DFT results

Task: estimate the one-shot HSE06 on r²SCAN+rVV10 orbitals and geometries result for an unsupported 3-cation-layer HfO2 (010) slab cleaved from the monoclinic P21/c phase (clean surface) (remark: not checked against measurements; it may have no barrier to the lower form; only metastable; the k-mesh can miss a band edge).
Answer: electron affinity measured from the bulk EC to the mean of the two surface vacuum levels 3.16 eV